crystal; symmetry; case; method; Hf–F–Hf bond angle [°]
HfO2; Pca21, orthorhombic; (Si_Hf + F_O) complex, charge +1, at a 3-fold site of O, C1 symmetry, atom: the defect's F, with 2 Hf as neighbours; r²SCAN; 134